Computed values

When a sheet of TaPdNiTe3 (space group P21/m) (1 layer) is calculated with HSE06+D3(BJ), the calculated band gap is 0.00 eV. When the (0 1 0) surface plane of BiSc3S6 (space group P21/m) (film thickness 7.5 Å) is calculated with r²SCAN+rVV10, the calculated band gap is 1.86 eV. When the (11-20) surface of CaCuZnAl (space group R3m) (8.5 Å film) is calculated with HSE, the calculated band gap is 0.00 eV. We ran HSE on Rh3Mn2Si (space group Cmmm) and found that its calculated band gap is 0.00 eV. When the (10-10) surface plane of Zn3Cu2Ni (space group P-3m1) (film thickness 10.6 Å) is calculated with GGA-PBEsol, the calculated band gap is 0.00 eV. When the (0 0 1) surface plane of Mn4HfAs2 (space group P42/mnm) (film thickness 9.4 Å) is calculated with HSE, the calculated band gap is 0.00 eV. We ran GGA-PBEsol on the (010) surface of CoSn4 (space group Ccce) (17.2 Å film) and found that its calculated band gap is 0.00 eV. When a (110)-oriented slab of VTlCs2F6 (≈13-Å-thick layer) is calculated with HSE (remark: doubtful), the calculated band gap is 2.49 eV. We ran HSE on a (010) film of CaPtGa2 (about 10 Å thick, with Ba for the outermost Ca) and found that its calculated band gap is 0.00 eV. When tungsten tetraboride (space group P63/mmc) is calculated with MS-PBEl, the calculated band gap is 0.00 eV. When the (110) surface of RuIr5 (space group P4/mmm) (3.8 Å film) is calculated with r²SCAN, the calculated band gap is 0.00 eV. When the (1 0 1) surface plane of ZnCo2V2 (space group P4/mbm) (film thickness 9.9 Å) is calculated with HSE, the calculated band gap is 0.00 eV.